When a vacant sulfur site in free-standing monolayer WS2 (2H polytype) with both in-plane lattice constants expanded by 2% is calculated with HSE, the favored charge state with the Fermi energy at the gap centre is 0.00 e, the highest stable charge state is 0.00 e and the most negative stable charge state is -1 e.